When Mo2WSe6 (Cm, No. 8) (under 0.5 GPa pressure) is calculated with GFN1-xTB (tight binding) (remark: doubtful: it relaxed to a cell whose proportions differ from the given one's by over 8%), the wavenumber of the lowest-lying optical phonon at the Brillouin zone centre (negative if imaginary) is 83.65 cm^-1. When Sn2PbSi5 (P-42m, No. 111) (uniaxial strain ∥ [001]: -2.25%) is calculated with DFT (LDA), the wavenumber of the lowest-lying optical phonon at the Brillouin zone centre (negative if imaginary) is 57.75 cm^-1. We ran DFT-PBEsol on Ta5Fe (Cmmm, No. 65) and found that its wavenumber of the lowest-lying optical phonon at the Brillouin zone centre (negative if imaginary) is 112.8 cm^-1. When CH3Cl (Cmc2_1, No. 36) (under 3 GPa pressure) is calculated with PET-OMat-S+D3(BJ) (machine-learned potential), the wavenumber of the lowest-lying optical phonon at the Brillouin zone centre (negative if imaginary) is 91.75 cm^-1. When Ag2CdSiTe4 (I-42m) is calculated with MACE-MPA-0 (machine-learned potential), the wavenumber of the lowest-lying optical phonon at the Brillouin zone centre (negative if imaginary) is 35.20 cm^-1. When HfW2MoSi4 (Pm) is calculated with MACE-MPA-0 (machine-learned potential), the wavenumber of the lowest-lying optical phonon at the Brillouin zone centre (negative if imaginary) is 62.46 cm^-1. When Mg4ZnCdSe6 (C2/m, No. 12) is calculated with DFT (r2SCAN), the wavenumber of the lowest-lying optical phonon at the Brillouin zone centre (negative if imaginary) is 42.93 cm^-1. When Zr4In2BC (P-3m1) is calculated with MACE-MPA-0 (machine-learned potential), the wavenumber of the lowest-lying optical phonon at the Brillouin zone centre (negative if imaginary) is 55.25 cm^-1. We ran rVV10 on AsF3 (Ama2, No. 40) and found that its wavenumber of the lowest-lying optical phonon at the Brillouin zone centre (negative if imaginary) is 45.55 cm^-1. When ordered Ga0.4Al0.6As (Cm, No. 8) (-2.4% [100] uniaxial strain, lateral dimensions fixed) is calculated with hybrid DFT (HSE06), the wavenumber of the lowest-lying optical phonon at the Brillouin zone centre (negative if imaginary) is 74.71 cm^-1. We ran HSEsol on La3Ga2 (I4/mmm, No. 139) (+3% biaxial strain in (001), no Poisson relaxation) and found that its wavenumber of the lowest-lying optical phonon at the Brillouin zone centre (negative if imaginary) is 41.33 cm^-1. When PbHgSn2Se4 (C2/m, No. 12) is calculated with DFT-PBEsol, the wavenumber of the lowest-lying optical phonon at the Brillouin zone centre (negative if imaginary) is 18.00 cm^-1. When Zn2Pb3Te5 (I-4m2, No. 119) (same cell size and shape as Zn2Hg3Te5) is calculated with DFT-PBEsol, the wavenumber of the lowest-lying optical phonon at the Brillouin zone centre (negative if imaginary) is -53.37 cm^-1. When ordered Zn0.25Hg0.75S (I-42m, No. 121) is calculated with hybrid DFT (HSE06), the wavenumber of the lowest-lying optical phonon at the Brillouin zone centre (negative if imaginary) is 32.43 cm^-1. When NaBeBi (P6_3/mmc, No. 194) is calculated with BEEF-vdW, the wavenumber of the lowest-lying optical phonon at the Brillouin zone centre (negative if imaginary) is 31.00 cm^-1. When ScHfPtPd (F-43m, No. 216) is calculated with DFT-PBEsol, the wavenumber of the lowest-lying optical phonon at the Brillouin zone centre (negative if imaginary) is 54.27 cm^-1. When BaPb2O3 (Immm, No. 71) is calculated with DFT (LDA), the wavenumber of the lowest-lying optical phonon at the Brillouin zone centre (negative if imaginary) is -218.4 cm^-1. When Hf3C2N (P-3m1, No. 164) (strained +3.6% in shear between [0001] and [1-100]) is calculated with DFT (r2SCAN), the wavenumber of the lowest-lying optical phonon at the Brillouin zone centre (negative if imaginary) is 98.84 cm^-1. When Mg2CuAlSe4 (I-42m, No. 121) is calculated with DFT (r2SCAN), the wavenumber of the lowest-lying optical phonon at the Brillouin zone centre (negative if imaginary) is 67.88 cm^-1, the orientation-averaged phonon thermal conductivity at 300 K is 5.811 W/(m·K), the in-plane (⊥ c) lattice thermal conductivity at 300 K is 5.767 W/(m·K), the phonon thermal conductivity along the c-axis at 300 K is 5.899 W/(m·K) and the direction-averaged lattice contribution to the thermal conductivity at 300 K with every element isotopically pure is 5.924 W/(m·K). When NaAg4Br5 (I4/mmm) is calculated with MACE-MPA-0 (machine-learned potential), the wavenumber of the lowest-lying optical phonon at the Brillouin zone centre (negative if imaginary) is 20.42 cm^-1. We ran hybrid DFT (HSE06) on L12 Ni3Al (under biaxial strain of +0.8% in the (001) plane) and found that its wavenumber of the lowest-lying optical phonon at the Brillouin zone centre (negative if imaginary) is 210.9 cm^-1. When SrPtAuZn (R3m, No. 160) is calculated with DFT-PBEsol, the wavenumber of the lowest-lying optical phonon at the Brillouin zone centre (negative if imaginary) is 79.96 cm^-1. When VS (Pnma, No. 62) (under biaxial strain of +1% in the (001) plane) is calculated with DFT-PBEsol, the wavenumber of the lowest-lying optical phonon at the Brillouin zone centre (negative if imaginary) is 114.8 cm^-1. When InGeTe2 (R-3m, No. 166) (uniaxial strain ∥ [1-100]: +0.5%) is calculated with DFT (r2SCAN), the wavenumber of the lowest-lying optical phonon at the Brillouin zone centre (negative if imaginary) is 32.63 cm^-1. When RuCu2Ti (F-43m, No. 216) is calculated with hybrid DFT (HSE06), the wavenumber of the lowest-lying optical phonon at the Brillouin zone centre (negative if imaginary) is 163.5 cm^-1. We ran DFT (r2SCAN) on GaSbNAs (Pmn21) and found that its wavenumber of the lowest-lying optical phonon at the Brillouin zone centre (negative if imaginary) is -177.4 cm^-1. When 1T-PdSe2 (P-3m1, No. 164) is calculated with r2SCAN+D3(BJ), the wavenumber of the lowest-lying optical phonon at the Brillouin zone centre (negative if imaginary) is 125.2 cm^-1. We ran DFT (r2SCAN) on rutile GeO2 (strained +1.5% in shear between [001] and [100]) and found that its wavenumber of the lowest-lying optical phonon at the Brillouin zone centre (negative if imaginary) is 166.3 cm^-1. When MnTaGaC (P-3m1, No. 164) is calculated with DFT (r2SCAN), the wavenumber of the lowest-lying optical phonon at the Brillouin zone centre (negative if imaginary) is 75.23 cm^-1. We ran DFT-PBEsol on Cd2Sn2As2BiSb (C2) (+2.4% uniaxial strain along [100]) and found that its wavenumber of the lowest-lying optical phonon at the Brillouin zone centre (negative if imaginary) is 30.79 cm^-1. When ZrMoS2Te2 (P3m1, No. 156) is calculated with rev-vdW-DF2, the wavenumber of the lowest-lying optical phonon at the Brillouin zone centre (negative if imaginary) is 19.08 cm^-1. When MoNb2N3 (P6_3/mmc, No. 194) is calculated with MACE-MPA-0 (machine-learned potential), the wavenumber of the lowest-lying optical phonon at the Brillouin zone centre (negative if imaginary) is 61.35 cm^-1.